DFT results

lanthanum magnesium telluride LaMgTe₂ in Amm2, no. 38
functional: r2SCAN+rVV10
DOS at E_F with SOC: 0.12 per eV per atom

Ta₃V₈W intermetallic in P3m1, no. 156
functional: r2SCAN
DOS at E_F with SOC: 0.55 per eV per atom
SOC-corrected cohesive energy: 5.72 eV atom⁻¹

Hf₄InGeC₂ in P-6m2, no. 187
functional: r2SCAN
DOS at E_F with SOC: 0.35 per eV per atom

iron platinum germanide Fe₂Pt₅Ge in Pbam, no. 55
functional: r2SCAN
DOS at E_F with SOC: 0.59 per eV per atom

Ta2MnRu in P4/mmm
functional: r2SCAN
DOS at E_F with SOC: 0.68 per eV per atom
SOC-corrected cohesive energy: 6.33 eV atom⁻¹

Y₄SnSbTe₂ in P2/m, no. 10
functional: r2SCAN+rVV10
DOS at E_F with SOC: 0.25 per eV per atom

thallium aluminum chromium selenide Tl₃AlCr₂Se₆ in C2/m, no. 12
functional: r2SCAN
DOS at E_F with SOC: 0.07 per eV per atom

ZrTaV₄ intermetallic in F-43m, no. 216
functional: r2SCAN
DOS at E_F with SOC: 1.49 per eV per atom
SOC-corrected cohesive energy: 5.26 eV atom⁻¹

strontium protactinium oxide SrPa₉O₂₀ in P-1, no. 2
functional: r2SCAN
DOS at E_F with SOC: 0.51 per eV per atom

hafnium vanadium nitride Hf₃V₃N in Fd-3m, no. 227
functional: r2SCAN
DOS at E_F with SOC: 0.89 per eV per atom
SOC-corrected cohesive energy: 5.85 eV atom⁻¹

TiRh₂Au intermetallic in P4/mmm, no. 123
functional: r2SCAN
DOS at E_F with SOC: 0.70 per eV per atom

uranium nickel copper silicide U₂Ni₃CuSi₄ in P-4m2, no. 115
functional: r2SCAN
DOS at E_F with SOC: 0.63 per eV per atom

protactinium plutonium nitride Pa₅PuN₆ in C2/m, no. 12
functional: r2SCAN
DOS at E_F with SOC: 0.60 per eV per atom

TaNb₂MoCo₂ intermetallic in Fmm2, no. 42
functional: r2SCAN
DOS at E_F with SOC: 0.81 per eV per atom

Sr2PdPt in Fm-3m
functional: r2SCAN
DOS at E_F with SOC: 0.09 per eV per atom

La3NiRh2In2Sn in Amm2
functional: r2SCAN
DOS at E_F with SOC: 0.60 per eV per atom